Simulation summary

| crystal | space group | case | theory | result |
|---|---|---|---|---|
| NiSi2 | C2/m | on the lattice of PtSi2 | PBEsol+DMFT | largest paramagnetic-state d-shell local moment at long times 0.041 Bohr magnetons; largest unscreened (instantaneous) d-shell local moment 1.002 Bohr magnetons; m*/m_band 1.125 |
| NbCr3C4 | Fmm2 | - | PBEsol+DMFT | largest paramagnetic-state d-shell local moment at long times 0.156 Bohr magnetons; largest unscreened (instantaneous) d-shell local moment 1.846 Bohr magnetons; m*/m_band 1.161 |
| Al2Co4MoTa | P4/mmm | - | PBEsol+DMFT | largest paramagnetic-state d-shell local moment at long times 0.567 Bohr magnetons; largest unscreened (instantaneous) d-shell local moment 1.762 Bohr magnetons; m*/m_band 1.946 |
| CoLuC2 | P4/nmm | - | PBEsol+DMFT | largest paramagnetic-state d-shell local moment at long times 0.073 Bohr magnetons; largest unscreened (instantaneous) d-shell local moment 1.425 Bohr magnetons; m*/m_band 1.179 |
| YHf2Co3 | P4/mmm | - | PBEsol+DMFT | largest paramagnetic-state d-shell local moment at long times 0.421 Bohr magnetons; largest unscreened (instantaneous) d-shell local moment 1.465 Bohr magnetons; m*/m_band 1.593 |
| Ga2NiHf6 | P-62m | - | PBEsol+DMFT | largest paramagnetic-state d-shell local moment at long times 0.033 Bohr magnetons; largest unscreened (instantaneous) d-shell local moment 1.067 Bohr magnetons; m*/m_band 1.012 |
| Pd2Te | P6_3/mmc | - | PBEsol+DMFT | largest paramagnetic-state d-shell local moment at long times 0.029 Bohr magnetons; largest unscreened (instantaneous) d-shell local moment 0.709 Bohr magnetons; m*/m_band 1.042 |
| RuAg | P4/mmm | - | PBEsol+DMFT | largest paramagnetic-state d-shell local moment at long times 0.447 Bohr magnetons; largest unscreened (instantaneous) d-shell local moment 1.643 Bohr magnetons; m*/m_band 1.455 |
| HfFe5 | F-43m | +2% biaxial strain in the (001) plane | PBEsol+DMFT | largest paramagnetic-state d-shell local moment at long times 2.378 Bohr magnetons; largest unscreened (instantaneous) d-shell local moment 2.675 Bohr magnetons |
| CoNi3Ag2 | P3m1 | - | PBEsol+DMFT | largest paramagnetic-state d-shell local moment at long times 1.284 Bohr magnetons; largest unscreened (instantaneous) d-shell local moment 1.770 Bohr magnetons; m*/m_band 2.852 |
| Ru2CoSi | F-43m | on the lattice of Fe2CoSi | PBEsol+DMFT | largest paramagnetic-state d-shell local moment at long times 0.729 Bohr magnetons; largest unscreened (instantaneous) d-shell local moment 1.552 Bohr magnetons; m*/m_band 1.829 |
| NbAs | I4_1md | [001], [110] shear strain component = +3.38% | PBEsol+DMFT | largest paramagnetic-state d-shell local moment at long times 0.037 Bohr magnetons; largest unscreened (instantaneous) d-shell local moment 1.731 Bohr magnetons |
| FeCuSr2O3Se | P4/nmm | keeping the Ca2CuFeO3Se lattice | PBEsol+DMFT | largest paramagnetic-state d-shell local moment at long times 4.587 Bohr magnetons; largest unscreened (instantaneous) d-shell local moment 4.625 Bohr magnetons |
| hcp Ni | - | uniaxial [0001] strain of +3%, laterally clamped | PBEsol+DMFT | largest paramagnetic-state d-shell local moment at long times 0.340 Bohr magnetons; largest unscreened (instantaneous) d-shell local moment 1.043 Bohr magnetons; m*/m_band 2.366 |
| ZrTiCN | R3m | uniaxially strained by -1.6% along [1-100] | PBEsol+DMFT | largest paramagnetic-state d-shell local moment at long times 0.064 Bohr magnetons; largest unscreened (instantaneous) d-shell local moment 1.470 Bohr magnetons; m*/m_band 1.076 |
| D022 Pd3V | - | - | PBEsol+DMFT | largest paramagnetic-state d-shell local moment at long times 1.051 Bohr magnetons; largest unscreened (instantaneous) d-shell local moment 2.207 Bohr magnetons; m*/m_band 1.819 |